Computed values

tetragonal La2Rh3IrGe4 (P-4m2)
functional: r2SCAN
average volume per atom: 18.7 Å3/atom